Calculated properties

rhombohedral Kr in R-3m; vdW-DF3-opt1; structural energy difference ΔE relative to the hcp phase: 0.00 meV/atom
cubic Xe in Fm-3m; HSEsol (remark: doubtful: it includes the strain energy of another functional's geometry); structural energy difference ΔE relative to the hcp phase: 0.03 meV/atom